DFT results

Si(110), with one H on each top Si atom, etch step (*Si)(*SiH)2SiCl + HCl(g) → (*Si)(*SiH)SiCl2 + *SiH2 (HCl breaking the Si-Si chain bond), 1.25 nm² cell; HSE06-D3(BJ)//r2SCAN+rVV10 with a CCSD(T) cluster correction (remark: r2SCAN+rVV10 missed its lab check on barriers); activation energy Ea with respect to the adsorbed reactant state: 2.29 eV; ΔETS vs. isolated reactants: 2.11 eV; Ea,rev: 1.22 eV
α-quartz SiO2(0001) with 9.7 F per nm², etch step (*O)2SiF2 + ClF3(g) → (*O)SiF3 + *OClF2 (ClF3 breaking the Si-O back bond), 1.44 nm² cell; r2SCAN+rVV10 (remark: this method missed its lab check on barriers; a lower path may exist); energy barrier from the adsorbed state: 1.32 eV; ΔETS (relative to the separated reactants): 0.99 eV; max_(i<j) (Ej − Ei) along the reaction path: 1.32 eV